Calculated properties

formula, symmetry, method, theoretical density [g/cm³], ΔE vs. competing phases [meV/atom], cohesive energy [eV per atom], electronic DOS g(E_F) [per eV per atom]
orthorhombic Ti₆GaC₄, Cmcm, r2SCAN, 5.11, 16, 6.48, 0.41